Computed values

## rhombohedral KGdTe2 (R-3m)
r2SCAN+rVV10 results
energy of formation: -1.6 eV per atom

## Tl2Sn2S3 (C2/c)
r2SCAN+rVV10 results
energy of formation: -0.5 eV per atom

## tetragonal BaMoO4 (barium molybdate) (I4_1/amd)
r2SCAN meta-GGA results
energy of formation: -2.7 eV per atom
experiment: BaMoO4 (tetragonal, I41/a): formation enthalpy -1538 kJ/mol

## RbV(HPO3)2 (Cmc21)
r2SCAN+U results
energy of formation: -2.1 eV per atom